Computed values

Crystal; Case; Theory; Remark; Result
amorphous InGaZnO4 (a-InGaZnO4); "Ga atom (neighbours O at 1.80, 1.81 and 1.94 Å; nearest metal Zn at 2.89 Å; 1.78 Å from the defect) with the most spin in its sphere at an O vacancy holding one H (charge 0; as H on metal; the missing O was bonded to 2 Ga and 1 Zn; nearest metals Ga at 1.7 Å, Ga at 1.8 Å, Zn at 2.0 Å, Zn at 3.8 Å and In at 3.8 Å)"; DFT (r2SCAN); "a learned potential made the glass; it may ionize in a larger cell; this form is never the stable one in HSE06"; "spin-up minus spin-down s-electron count in the atomic PAW sphere 0.111 electrons; l = 1 projected spin population in the atom's PAW augmentation sphere 0.115 electrons; d component of the site-projected spin magnetisation (PAW sphere) 0.007 electrons"
amorphous In-Ga-Zn oxide (In:Ga:Zn = 10:1:1); "O atom (neighbours Ga at 1.85 Å (which has 4 O), In at 2.05 Å (4 O), In at 2.46 Å (6 O); 3.06 Å from the defect) at an O vacancy (charge +1; the missing O was bonded to 3 In; nearest metals In at 2.2 Å, In at 2.3 Å, In at 2.8 Å, Zn at 3.6 Å and In at 3.7 Å)"; HSE06 on r2SCAN geometries; "a learned potential made the glass; it may ionize in a larger cell; this form is never the stable one in HSE06"; "spin-up minus spin-down s-electron count in the atomic PAW sphere 0.005 electrons; l = 1 projected spin population in the atom's PAW augmentation sphere 0.050 electrons"
amorphous In-Zn oxide (In:Zn = 2:1); "In atom (neighbours O at 2.07, 2.13, 2.15, 2.18 and 2.22 Å; nearest metal In at 2.93 Å; 5.6 Å from the defect) at an O vacancy holding one H (charge 0; as H on metal; the missing O was bonded to 3 In; nearest metals In at 1.8 Å, In at 2.3 Å, In at 2.3 Å, Zn at 3.1 Å and In at 3.5 Å)"; LAK on r2SCAN geometries; "a learned potential made the glass; it may ionize in a larger cell; this form is never the stable one in HSE06"; "spin-up minus spin-down s-electron count in the atomic PAW sphere 0.001 electrons; l = 1 projected spin population in the atom's PAW augmentation sphere 0.001 electrons; d component of the site-projected spin magnetisation (PAW sphere) 0.000 electrons"
amorphous indium gallium zinc oxide with an atomic ratio of In:Ga:Zn = 1:4:1; "O atom (neighbours Ga at 1.85 Å (which has 4 O), Ga at 1.90 Å (3 O), In at 2.14 Å (6 O); 2.48 Å from the defect) at an O vacancy with one H 2.3 Å away (charge 0; as H on metal; the missing O was bonded to 1 In and 2 Ga; the metals nearest to the vacant site are Ga at 1.7 Å, Ga at 2.0 Å, In at 2.2 Å, Zn at 3.1 Å and Ga at 3.2 Å)"; DFT (r2SCAN); "a learned potential made the glass; this form is never the stable one in HSE06"; "spin-up minus spin-down s-electron count in the atomic PAW sphere 0.003 electrons; l = 1 projected spin population in the atom's PAW augmentation sphere 0.038 electrons"